DFT results

1. rhombohedral Cu3 S3 Te1 V1 (R3m): r²SCAN density 4.64 g/cm³, energy above competing phases -3 meV/atom, cohesive energy 4.05 eV/atom
2. trigonal calcium zinc arsenide CaZn2As2 (P-3m1), (11-20) facet, atoms: as cut: r2SCAN+rVV10 semilocal ionisation energy 3.94 eV, semilocal electron affinity 2.99 eV
3. orthorhombic Al1 I1 Te1 (Pnnm): r2SCAN+rVV10 formation energy -0.6 eV per atom
4. NiPt2Zn (Cmmm): r²SCAN volume 14 Å³ per atom
5. tetragonal Cu1 In3 P2 Te2 (P-4m2): r2SCAN+rVV10 density 5.46 g/cm³, energy above competing phases 12 meV/atom, cohesive energy 3.35 eV/atom
6. Y2Zr2O7 (Fd-3m): r2SCAN+rVV10 bulk modulus 181 GPa
7. La2HfSe5 (Pnma): HSE complexity factor of the holes in HSE06 0.9, hole mass in HSE06, in the lightest direction 0.33 mₑ, hole mass in HSE06, in the heaviest direction 0.87 mₑ, least vertical distance from the holes' band to the next, near its edge, in HSE06 0.22 eV, assured complexity factor of the holes in HSE06 0.9, assured density-of-states mass of the holes in HSE06 0.45 mₑ
8. rhombohedral strontium orthoborate (R-3c): an optimally tuned hybrid (PBE-based) tuned share of exact exchange at short range 32.9 %, spread of the Wannier function that it's tuned on 1.08 Å²
9. rhombohedral sodium lutetium sulfide (R-3m): G0W0 with the Bethe-Salpeter equation (from r2SCAN) (remark: estimated for the indirect exciton, with the direct one at 4.57 eV) calculated optical gap by G0W0 and the Bethe-Salpeter equation 3.52 eV
10. orthorhombic intermetallic Pd4Ag3 (Immm), (110) facet, slab: large: RPBE adsorption energy of H by RPBE -0.38 eV, adsorption energy of S by RPBE -0.899 eV, adsorption energy of H less that of S by RPBE 0.51 eV
11. orthorhombic Cd1 Ga1 N1 O1 (Pca21), Ga-site Zn: the study of a defect (r2SCAN, along one configuration coordinate) defect's Huang-Rhys factor 5.3, room-temperature width of the acceptor's emission band 0.34 eV
12. cubic intermetallic TaW (Fd-3m), (110) facet: r²SCAN surface energy 3.0 J/m²
13. monoclinic silver scandium tungsten oxide AgScW2O8 (P2/c): r²SCAN formation energy -2.4 eV per atom
14. monoclinic hafnium trisulphide (P21/m): r2SCAN+rVV10 formation energy -1.4 eV per atom
15. Y3Si3O10F (P21/c): r²SCAN bulk modulus 130 GPa
16. monoclinic As1 Bi1 Pb2 Te2 (C2/c): r2SCAN+rVV10 formation energy -0.3 eV per atom